DFT results

* BaPtSe (space group P213): HSE06 formation energy -1.23 eV/atom